crystal	space group	method	electron effective mass [m0]
monoclinic Na₃Cr₃VO₈	C2, #5	r2SCAN+U	4.80
monoclinic calcium magnesium silicide	P2₁/m, #11	r²SCAN	0.24
triclinic C₁₀H₁₃Cl₂NO₄	P1̄, #2	r2SCAN+rVV10	14.00
orthorhombic Mg₁₄MnFeO₁₆	Pmmm, #47	r2SCAN+U	0.37
rhombohedral NaTlBr₂	R3̄m, #166	r2SCAN+rVV10	0.55
monoclinic Y₂Ag₅F₁₂	C2/m, #12	r²SCAN	29.00
monoclinic C₂₈H₃₂CdO₉	C2, #5	r2SCAN+rVV10	3.70
monoclinic K₃Ba₂RuO₆	C2/m, #12	r²SCAN	11.00
C10H6CrO5	P-1	r2SCAN+rVV10	18.00
monoclinic Ca₂NpVO₆	P2₁/c, #14	r²SCAN	2.60
InGeAsS	P3m1	r2SCAN+rVV10	0.23
MnAt2	P-3m1	r2SCAN+rVV10	2.10